First-principles data

According to r²SCAN+rVV10, AlMe2Cl adsorbed on Ge(100)-(2×1), with one SH and one H on each dimer, and every SH on the same side of the row (coverage 0.78 per nm², intact) (remark: not checked against measurements) has an adsorption energy (against half a free [AlMe2Cl]2 molecule) of -0.30 eV.

At the rev-vdW-DF2 level, the decomposition of adsorbed cyclo[C(CH2CH3)(SiCl2)CHCHCHCH] to adsorbed cyclo[C(CH2CH3)(SiCl)CHCHCHCH] and adsorbed Cl on Si-terminated IrSi(011) (cell axes b < a < c) (remark: this method missed its lab check) shows an activation barrier from the adsorbed reactant of 0.39 eV.

According to vdW-DF2, hexafluorobutadiene adsorbed on bare RuAl(110) (coverage 1.00 per nm², intact) (remark: at best metastable, as a reacted form is lower in r2SCAN+rVV10) has a shortest bond from adsorbate C to surface Ru of 2.13 Å.

At the CCSD(T)//ωB97X-D3(BJ) level, gaseous HfMe (name: methylhafnium) (remark: not checked against measurements) shows a vertical ionization energy of 6.51 eV, an adiabatic ionization energy of 6.47 eV and a vertical electron affinity of 0.08 eV.

At the rev-vdW-DF2 level, NH(ads) on Cu(111) (0.9 nm² cell) shows a work function (1.1 per nm²) of 4.79 eV, a mean Bader charge per adsorbate (1.1 per nm²) of -0.73 e, a work function (4.4 per nm²) of 4.11 eV and a mean Bader charge per adsorbate (4.4 per nm²) of -0.74 e.

At the B2GP-PLYP-D3(BJ)//ωB97X-D3(BJ) level, the dissociation of gaseous Ru(C2H4)(CO)3 into Ru(C2H4)(CO)2 and CO (remark: not checked against measurements) shows a bond dissociation energy at 0 K of 1.69 eV.

At the DFT-r2SCAN level, an O atom (bonded to 1 In and 3 Zn; 3.49 Å from the defect) at an O vacancy holding one H (charge +1; as H on metal; the missing O was bonded to 1 In and 4 Zn; nearest metals Zn at 1.8 Å, Zn at 2.2 Å, In at 2.2 Å, Zn at 2.6 Å and Zn at 2.7 Å) in amorphous InZnO_x (In/Zn = 1/5) (remark: such values missed their lab check; a learned potential made the glass) shows a quadrupole coupling C_Q of ¹⁷O of -3.96 MHz and a field-gradient asymmetry η of 0.74.

At the optB88-vdW//rev-vdW-DF2 level, the reaction Rh(cyclo[CH2CHCHCHCHCH])(MeCp)* → Rh(MeCp)* + cyclo[CH2CHCHCHCHCH]* on Rh(111) (remark: this method puts whole depositions too far uphill) shows a reaction energy (each species adsorbed separately) of -0.45 eV.

At the r²SCAN-D4//ωB97X-D3(BJ) level, gaseous SiEt3 (name: triethylsilicon) (remark: this method's mean absolute error is over its lab check's limit) shows an adiabatic electron affinity of 0.84 eV.

According to ωB97M-V/C-PCM//B3LYP-D4, the aqueous cleavage of the Si-O bond of Si(OSi(OH)3)(OH)2-OSi(OH)3 (a cluster model of SiO2) by HF with H3O⁺ (3 further explicit waters, etchant at 1 mol/L, its parts already together, associative path) (remark: this method missed its lab check) has a Gibbs energy barrier at 25 °C (largest rise from the reactants or any minimum reached first) of 58.5 kJ/mol and a log10 of the Eyring rate per bond in s⁻¹ (25 °C, 1 mol/L of preassociated etchant) of 2.5.

According to r²SCAN on HSE06 geometries, the complex formed by Ga replacing Si and N replacing O (Ga_Si–N_O) in quartz (SiO2) [P3_221] (charge -1, spin 1/2, about C1 symmetry, nucleus: O with 2 Si at 1.60 to 1.63 Å, 2.81 Å from the atom with the most spin) has a quadrupole coupling eQVzz/h of ¹⁷O of -5.08 MHz and a net spin on the atom (in its Voronoi cell) of 0.006 electrons.

At the DFT-HSE06 level, P replacing O (P_O) in monoclinic HfO2 [P2_1/c] (on the O site with 3 Hf neighbours at a mean 2.08 Å, net spin 0 μB at charge +1 and 1 μB at charge 0) (remark: it has rearranged away from the named sites; a lower electronic state was found; one charge is never the lowest (negative U); the carrier changes its orbital on the way; such barriers missed their lab check, and real ones can be far lower) shows a Marcus capture barrier (electron capture at charge +1) of 0.00 eV.

At the ωB97M-V//ωB97X-D3(BJ) level, the gas-phase dissociation ZrF4(PMe3)⁺ → ZrF3(PMe3)⁺ + F (remark: not checked against measurements) shows a dissociation energy at 0 K of 3.74 eV.

At the r²SCAN+rVV10 level, O-deficient, Pb-doped monoclinic HfO2 (P21/c), 3.12% of cation sites holding Pb and 1.56% of O sites empty for charge neutrality (stress-free, one quasi-random Hf31PbO63 cell) (remark: not checked against measurements) shows a Hill bulk modulus of 173 GPa and a Hill shear modulus of 99 GPa.

According to r²SCAN ΔSCF on r²SCAN+rVV10 geometries, a surface N atom (bonded to H and 2 Si; donating an H bond to N; 1.5 Å below the surface's top heavy atom; one of 9 alike) of NH2- and NH-covered beta-phase Si3N4(0001) (6.0 and 6.0 per nm², respectively) (remark: its lab check passed, but had no case like this) has a core-level N 1s binding energy (from the vacuum level, calibrated to one measured line) of 400.95 eV, a core-level N 1s binding-energy shift (relative to the substrate's own line) of 0.53 eV, an initial-state part of the N 1s shift (relative to the substrate's own line) of 0.06 eV and a final-state (screening) part of the N 1s shift (relative to the substrate's own line) of 0.47 eV.

At the r²SCAN+rVV10 level, the nonpolar orthorhombic Pbcn polymorph of HfO2 in which Y occupies 12.5% of the metal positions and F occupies 6.25% of the anion positions (stress-free, one quasi-random Hf28Y4O60F4 cell) shows a mean Bader charge of Y of 2.29 e, a mean Bader charge of Hf of 2.73 e, a mean Bader charge of O of -1.37 e and a mean Bader charge of F of -0.82 e.